Simulation summary

When monoclinic HfMnCa$_{2}$O$_{6}$ in P2$_{1}$/c, #14 is calculated with r²SCAN+U, the shear modulus is 106 GPa, the Young's modulus is 267 GPa, the Poisson ratio is 0.26, the density is 5.92 g/cm³, the hydrostatic bulk modulus is 184 GPa and the universal anisotropy index is 0.13.
We ran r²SCAN+rVV10 on triclinic Hg$_{3}$Cs$_{2}$Ge$_{2}$S$_{8}$ in P$\bar{1}$, #2 and found that its shear modulus is 9.4 GPa, its Young's modulus is 24.6 GPa, its Poisson ratio is 0.30, its density is 5.06 g/cm³, its hydrostatic bulk modulus is 19.7 GPa and its universal anisotropy index is 1.5.
We ran r2SCAN on tetragonal Ga$_{2}$Ni$_{5}$Mn in I4/mmm, #139 and found that its shear modulus is 75.4 GPa, its Young's modulus is 198 GPa, its Poisson ratio is 0.31, its density is 8.74 g/cm³, its hydrostatic bulk modulus is 177 GPa and its universal anisotropy index is 2.1.
We ran r2SCAN on Sr2ZnCoO2Se2 in P3m1 and found that its shear modulus is 31.1 GPa, its Young's modulus is 80.2 GPa, its Poisson ratio is 0.29, its density is 4.99 g/cm³, its hydrostatic bulk modulus is 62.3 GPa and its universal anisotropy index is 0.06.
We ran r2SCAN on AuCu3-type Pd$_{3}$Y and found that its shear modulus is 58.3 GPa, its Young's modulus is 153 GPa, its Poisson ratio is 0.31, its density is 9.87 g/cm³, its hydrostatic bulk modulus is 138 GPa and its universal anisotropy index is 0.31.
We ran r²SCAN+rVV10 on monoclinic TiZr$_{2}$Te$_{6}$ in C2/m, #12 and found that its shear modulus is 19.6 GPa, its Young's modulus is 47.6 GPa, its Poisson ratio is 0.22, its density is 6.18 g/cm³, its hydrostatic bulk modulus is 25.7 GPa and its universal anisotropy index is 1.2.
When triclinic V$_{4}$CrNiO$_{12}$ in P1, #1 is calculated with r²SCAN+U, the shear modulus is 35.6 GPa, the Young's modulus is 92.5 GPa, the Poisson ratio is 0.30, the density is 3.59 g/cm³, the hydrostatic bulk modulus is 76.3 GPa and the universal anisotropy index is 0.59.
When orthorhombic CuTi$_{4}$N$_{2}$ in Cmcm, #63 is calculated with r2SCAN, the shear modulus is 122 GPa, the Young's modulus is 305 GPa, the Poisson ratio is 0.25, the density is 5.60 g/cm³, the hydrostatic bulk modulus is 205 GPa and the universal anisotropy index is 0.14.
When orthorhombic ScY in Pmma, #51 is calculated with r2SCAN, the shear modulus is 30.0 GPa, the Young's modulus is 74.3 GPa, the Poisson ratio is 0.24, the density is 3.80 g/cm³, the hydrostatic bulk modulus is 47.4 GPa and the universal anisotropy index is 0.06.
When tetragonal Ga$_{5}$Mn$_{2}$Nb in I4/mmm, #139 is calculated with r2SCAN, the shear modulus is 66.3 GPa, the Young's modulus is 166 GPa, the Poisson ratio is 0.25, the density is 7.79 g/cm³, the hydrostatic bulk modulus is 110 GPa and the universal anisotropy index is 0.35.
We ran r²SCAN+U on orthorhombic MnHoO$_{3}$ in Pnma, #62 and found that its shear modulus is 80.0 GPa, its Young's modulus is 209 GPa, its Poisson ratio is 0.31, its density is 7.93 g/cm³, its hydrostatic bulk modulus is 178 GPa and its universal anisotropy index is 0.24.
When tetragonal Al$_{4}$Ga$_{3}$AuBa$_{2}$ in P$\bar{4}$m2, #115 is calculated with r2SCAN, the shear modulus is 29.6 GPa, the Young's modulus is 76.0 GPa, the Poisson ratio is 0.28, the density is 5.78 g/cm³, the hydrostatic bulk modulus is 58.6 GPa and the universal anisotropy index is 0.14.